According to HSE06, interstitial Co in monoclinic HfO2 [P21/c] (charge 0, spin 1/2, about C1 symmetry, nucleus: O with 4 Hf at 2.10 to 2.29 Å, 2.89 Å from the atom with the most spin) has a smallest-magnitude principal value of the ¹⁷O hyperfine tensor of 7.03 MHz, a ¹⁷O HFC principal value Aii (second largest in magnitude) of 7.18 MHz, a ¹⁷O principal hyperfine coupling constant (largest in magnitude) of 21.9 MHz and a core spin-polarisation contribution to A_iso(¹⁷O) of -4.11 MHz.